Calculated properties

Calculations on YScN2 (space group #166) (calculated at 300 K) with r²SCAN yield an intragranular κ_lat along the a axis (grain size 100 nm) of 11 W/m·K, a lattice thermal conductivity κL of an individual 100 nm crystallite along the b axis of 11 W/m·K and a grain-interior phonon thermal conductivity parallel to c at 100 nm grain size of 8.7 W/m·K.
Calculations on Mn2TiS4 (space group Imma) (at 300 K) with r²SCAN (remark: metallic, and in good metals electrons carry most of the heat; the lattice part leaves out scattering by electrons, so may be too high) yield an intragranular κ_lat along the a axis (grain size 100 nm) of 2.2 W/m·K, a lattice thermal conductivity κL of an individual 100 nm crystallite along the b axis of 1.8 W/m·K and a grain-interior phonon thermal conductivity parallel to c at 100 nm grain size of 1.8 W/m·K.
With r2SCAN+rVV10, we obtain for InCrSe3 (space group #62) (calculated at 300 K) an intragranular κ_lat along the a axis (grain size 100 nm) of 1.3 W/m·K, a lattice thermal conductivity κL of an individual 100 nm crystallite along the b axis of 7.0 W/m·K and a grain-interior phonon thermal conductivity parallel to c at 100 nm grain size of 1.4 W/m·K.
With r2SCAN+rVV10, we obtain for GaSiPS (space group #156) (calculated at 600 K) an intragranular κ_lat along the a axis (grain size 100 nm) of 15 W/m·K, a lattice thermal conductivity κL of an individual 100 nm crystallite along the b axis of 15 W/m·K and a grain-interior phonon thermal conductivity parallel to c at 100 nm grain size of 0.67 W/m·K.
Calculations on strontium sulfite (space group #11) (calculated at 300 K) with r²SCAN yield an intragranular κ_lat along the a axis (grain size 100 nm) of 2.5 W/m·K, a lattice thermal conductivity κL of an individual 100 nm crystallite along the b axis of 2.1 W/m·K and a grain-interior phonon thermal conductivity parallel to c at 100 nm grain size of 1.7 W/m·K.
Calculations on Cu2ZnSiTe2Se2 (space group Fmm2) (at 300 K) with r²SCAN yield an intragranular κ_lat along the a axis (grain size 100 nm) of 2.8 W/m·K, a lattice thermal conductivity κL of an individual 100 nm crystallite along the b axis of 2.9 W/m·K and a grain-interior phonon thermal conductivity parallel to c at 100 nm grain size of 2.2 W/m·K.
Calculations on silver gallium sulfide (space group #33) (calculated at 300 K) with r²SCAN yield an intragranular κ_lat along the a axis (grain size 100 nm) of 0.66 W/m·K, a lattice thermal conductivity κL of an individual 100 nm crystallite along the b axis of 0.68 W/m·K and a grain-interior phonon thermal conductivity parallel to c at 100 nm grain size of 0.75 W/m·K.
Calculations on Sr3SF3 (space group #148) (calculated at 300 K) with r²SCAN yield an intragranular κ_lat along the a axis (grain size 100 nm) of 2.5 W/m·K, a lattice thermal conductivity κL of an individual 100 nm crystallite along the b axis of 2.5 W/m·K and a grain-interior phonon thermal conductivity parallel to c at 100 nm grain size of 2.6 W/m·K.